EuMg₂Al₂N₄ (space group Cm, #8) was studied in DFT (r2SCAN), where its density ρ equals 4.68 g/cc, its decomposition energy (negative if stable) equals 7 meV atom⁻¹ and its cohesive energy (E$_{coh}$) equals 4.80 eV atom⁻¹.

Pt$_4$LuSi$_2$ (space group P4$_2$/mnm) was studied in DFT (PBE), where its density ρ equals 14.48 g/cc, its cohesive energy (E$_{coh}$) equals 5.98 eV atom⁻¹ and its electronic density of states at the Fermi level N(E$_F$) equals 0.49 per eV per atom.

Mn$_2$Ag$_3$F$_7$ (space group Amm2) was studied in r2SCAN+U, where its density ρ equals 5.54 g/cc and its decomposition energy (negative if stable) equals 61 meV atom⁻¹.

Sr$_2$RaI$_6$ (space group P$\bar{3}$1m) was studied in r2SCAN+rVV10, where its density ρ equals 4.41 g/cc, its decomposition energy (negative if stable) equals 64 meV atom⁻¹ and its cohesive energy (E$_{coh}$) equals 3.51 eV atom⁻¹.

Within r2SCAN+rVV10, ScInZr2S6 (space group P63/mcm) is found to have a density ρ of 3.36 g/cc and a cohesive energy (E$_{coh}$) of 5.39 eV atom⁻¹.

Within r2SCAN+rVV10, Al$_2$SrSe$_4$ (space group I$\bar{4}$) is found to have a density ρ of 4.00 g/cc, a decomposition energy (negative if stable) of 58 meV atom⁻¹ and a cohesive energy (E$_{coh}$) of 4.30 eV atom⁻¹.

C15b Ni$_4$MgCa was studied in DFT (PBEsol), where its density ρ equals 6.03 g/cc and its electronic density of states at the Fermi level N(E$_F$) equals 1.31 per eV per atom.

NpCuFrTe$_3$ (space group Cmcm) was studied in r2SCAN+rVV10, where its density ρ equals 7.09 g/cc and its decomposition energy (negative if stable) equals -25 meV atom⁻¹.

Within DFT (r2SCAN), HgMo2F6 (space group Fm-3m) is found to have a density ρ of 5.86 g/cc, a decomposition energy (negative if stable) of 149 meV atom⁻¹ and a cohesive energy (E$_{coh}$) of 4.05 eV atom⁻¹.

Ni$_3$Nb$_3$Si$_2$B (space group P$\bar{6}$2m) was studied in DFT (r2SCAN), where its density ρ equals 7.58 g/cc, its decomposition energy (negative if stable) equals 184 meV atom⁻¹, its cohesive energy (E$_{coh}$) equals 5.96 eV atom⁻¹ and its electronic density of states at the Fermi level N(E$_F$) equals 0.92 per eV per atom.

MnLiF$_3$ (space group P1) was studied in DFT (r2SCAN), where its density ρ equals 3.56 g/cc, its decomposition energy (negative if stable) equals 33 meV atom⁻¹ and its cohesive energy (E$_{coh}$) equals 4.46 eV atom⁻¹.

Within DFT (r2SCAN), AlNi$_2$LiO$_6$ (space group P$\bar{3}$1m) (nonmagnetic calculation) is found to have a density ρ of 3.98 g/cc and a cohesive energy (E$_{coh}$) of 4.83 eV atom⁻¹.

AlAgLa$_2$ (space group P4/mmm) was studied in DFT (r2SCAN), where its density ρ equals 6.20 g/cc, its cohesive energy (E$_{coh}$) equals 3.92 eV atom⁻¹ and its electronic density of states at the Fermi level N(E$_F$) equals 0.807 per eV per atom.

VMn$_2$F$_6$ (space group R3) was studied in r2SCAN+U, where its density ρ equals 3.66 g/cc and its decomposition energy (negative if stable) equals 75 meV atom⁻¹.

Within DFT (r2SCAN), NiRb$_2$As$_2$ (space group Cmcm) is found to have a density ρ of 4.34 g/cc, a decomposition energy (negative if stable) of -40 meV atom⁻¹ and a cohesive energy (E$_{coh}$) of 2.90 eV atom⁻¹.

Within DFT (PBE), D019 Ir$_3$W (space group P6$_3$/mmc) is found to have a density ρ of 21.45 g/cc, a decomposition energy (negative if stable) of -203 meV atom⁻¹, a cohesive energy (E$_{coh}$) of 7.96 eV atom⁻¹ and an electronic density of states at the Fermi level N(E$_F$) of 0.54 per eV per atom.

Within r2SCAN+rVV10, NbAgCl$_6$ (space group R$\bar{3}$) is found to have a density ρ of 3.59 g/cc, a decomposition energy (negative if stable) of -1 meV atom⁻¹ and a cohesive energy (E$_{coh}$) of 3.58 eV atom⁻¹.

Fe$_3$O$_5$ (space group C2/m) was studied in DFT (r2SCAN), where its density ρ equals 4.57 g/cc, its decomposition energy (negative if stable) equals 141 meV atom⁻¹ and its cohesive energy (E$_{coh}$) equals 4.97 eV atom⁻¹.

Within DFT (PBEsol), Ru$_2$Ni$_{21}$B$_6$ (space group Fm$\bar{3}$m) is found to have a density ρ of 8.97 g/cc and an electronic density of states at the Fermi level N(E$_F$) of 0.98 per eV per atom.

AuSrAs (space group P6$_3$/mmc) was studied in DFT (r2SCAN), where its density ρ equals 8.03 g/cc, its cohesive energy (E$_{coh}$) equals 3.76 eV atom⁻¹ and its electronic density of states at the Fermi level N(E$_F$) equals 0.033 per eV per atom.

Within DFT (PBEsol), RhTcGeAs (space group P2$_1$/m) is found to have a density ρ of 9.64 g/cc and an electronic density of states at the Fermi level N(E$_F$) of 0.51 per eV per atom.

CsScMo2O8 (space group P-3m1) was studied in r2SCAN+U, where its density ρ equals 3.47 g/cc and its decomposition energy (negative if stable) equals -26 meV atom⁻¹.

Within DFT (r2SCAN), BaSb$_2$ (space group P2$_1$/m) is found to have a density ρ of 5.82 g/cc, a decomposition energy (negative if stable) of -2 meV atom⁻¹, a cohesive energy (E$_{coh}$) of 3.27 eV atom⁻¹ and an electronic density of states at the Fermi level N(E$_F$) of 0.067 per eV per atom.

Within r2SCAN+rVV10, Bi$_2$CaTe$_4$ (space group R$\bar{3}$m) is found to have a density ρ of 6.71 g/cc, a decomposition energy (negative if stable) of 11 meV atom⁻¹ and a cohesive energy (E$_{coh}$) of 3.21 eV atom⁻¹.

Within DFT (PBE), Lu3Ir2Ge3 (space group Cmcm) is found to have a density ρ of 12.05 g/cc, a decomposition energy (negative if stable) of 0 meV atom⁻¹, a cohesive energy (E$_{coh}$) of 5.68 eV atom⁻¹ and an electronic density of states at the Fermi level N(E$_F$) of 0.39 per eV per atom.

ThCuCl$_6$ (space group C2) was studied in DFT (r2SCAN), where its density ρ equals 3.49 g/cc, its decomposition energy (negative if stable) equals 81 meV atom⁻¹ and its cohesive energy (E$_{coh}$) equals 3.98 eV atom⁻¹.

Within DFT (PBE), Mg$_4$N$_2$Te (space group Fd$\bar{3}$m) is found to have a density ρ of 3.46 g/cc, a decomposition energy (negative if stable) of 134 meV atom⁻¹ and a cohesive energy (E$_{coh}$) of 3.35 eV atom⁻¹.

Within r2SCAN+rVV10, KMnF$_4$ (potassium tetrafluoromanganate(III)) (space group P$\bar{1}$) is found to have a density ρ of 3.52 g/cc, a decomposition energy (negative if stable) of 49 meV atom⁻¹ and a cohesive energy (E$_{coh}$) of 4.30 eV atom⁻¹.

Within DFT (PBE), RhCoP (space group Pnma) is found to have a density ρ of 9.02 g/cc, a decomposition energy (negative if stable) of 50 meV atom⁻¹, a cohesive energy (E$_{coh}$) of 5.36 eV atom⁻¹ and an electronic density of states at the Fermi level N(E$_F$) of 0.88 per eV per atom.

LiNiO$_2$ (lithium nickel oxide) (space group C2) was studied in r2SCAN+U+rVV10, where its density ρ equals 4.97 g/cc and its decomposition energy (negative if stable) equals 18 meV atom⁻¹. Experiment gives LiNiO2 (rhombohedral CsCl2I type, R-3m) a density of 4.81 g/cm³.

Within DFT (r2SCAN), LiDyS2 (space group P63mc) is found to have a density ρ of 4.71 g/cc and a decomposition energy (negative if stable) of 26 meV atom⁻¹.

ZrU$_3$N$_4$ (space group Pm$\bar{3}$m) was studied in DFT (r2SCAN), where its density ρ equals 12.82 g/cc, its decomposition energy (negative if stable) equals 41 meV atom⁻¹, its cohesive energy (E$_{coh}$) equals 6.77 eV atom⁻¹ and its electronic density of states at the Fermi level N(E$_F$) equals 0.63 per eV per atom.